Simulation summary

When the reaction O-SiH2Me* + H2O → O-SiHMe(OH)* + H2 (co-reactant's ligand exchange; following O-H* + SiH3Me → O-SiH2Me* + H2; the grafted Si is bonded to one O of the surface) on amorphous SiO<sub>2</sub> with 4.1 × 10¹⁴ OH groups/cm² (computational cell spanning 1.45 nm^2) is calculated with HSE06-D3(BJ)//r2SCAN+rVV10 (remark: one patch of a glass that a learned potential made), the lowest unoccupied level of the slab (after the step, with any gaseous product gone, relative to vacuum) is -1.45 eV.

We ran HSE06-D3(BJ)//r2SCAN+rVV10 on the reaction N-AlMeCl* + NH2 → N-AlMe(NH2)* + Cl (ligand's substitution by a radical; following N-H* + AlMe2Cl → N-AlMeCl* + CH4; the grafted Al is bonded to one N and one NH2 of the surface) on NH<sub>2</sub>/H-terminated AlN(10-10) (one NH<sub>2</sub> per surface Al, one H per surface N) (computational cell spanning 0.93 nm^2) and found that its lowest unoccupied level of the slab (after the step, with any gaseous product gone, relative to vacuum) is -1.09 eV.